Simulation summary

When Sr at the Hf position adjacent to W at the Hf position in HZO (HfZrO$_{4}$) (Pc, No. 7) (polar orthorhombic phase, Hf and Zr in alternate (001) planes, charge +1, spin 1/2, about C1 symmetry, nucleus: Zr with 7 O at 2.03 to 2.29 Å, 4.02 Å from the atom with the most spin) is calculated with r2SCAN on HSE06 geometries (remark: this charge is never the stable one; the isotropic part lacks core polarization; in a test radical the isotropic part was over 25% off the all-electron value), the ⁹¹Zr dipolar hyperfine term T (A∥ = a$_{iso}$ + 2T) is -5.41 MHz.

When Si at the Zr position adjacent to an O monovacancy in monoclinic zirconia (charge -1, spin 1/2, on the O site with 3 Zr at a mean 2.09 Å, about C1 symmetry, nucleus: Zr with 6 O at 2.03 to 2.31 Å and 1 Si at 2.77 Å, 2.77 Å from the atom with the most spin) is calculated with r2SCAN on HSE06 geometries (remark: the isotropic part lacks core polarization; in a test radical the isotropic part was over 25% off the all-electron value), the ⁹¹Zr dipolar hyperfine term T (A∥ = a$_{iso}$ + 2T) is -9.28 MHz.